DFT results

## orthorhombic Cd₂Ca₂SiGe [Imma, No. 74]
r2SCAN+D3(BJ)-ATM results
ΔH_mix relative to CaCdGe (P4/nmm) and CaCdSi (P4/nmm): 0.133 meV atom⁻¹

## tetragonal Cd₄Ca₄SiGe₃ [I4mm, No. 107]
HSE06 results
ΔH_mix relative to CaCdGe (P4/nmm) and CaCdSi (P4/nmm): 0.250 meV atom⁻¹